Computed values

triclinic SiGeO<sub>4</sub> (space group P1, triclinic), P = 2 GPa
functional: PBE0@PBE
calculated band gap: 7.08 eV

trigonal WPtSe<sub>2</sub>Te<sub>2</sub> (space group P3m1, trigonal)
functional: PBE
calculated band gap: 0.00 eV

3C-silicon carbide (space group F-43m, cubic)
functional: PBE+D4
calculated band gap: 1.35 eV
experiment: band gap 2.39 eV (3C)

tetragonal indium gallium arsenide In<sub>5</sub>GaAs<sub>6</sub> (space group P-4m2, tetragonal), lattice fixed to that of In<sub>5</sub>GaSb<sub>6</sub>
functional: r2SCAN
calculated band gap: 0.00 eV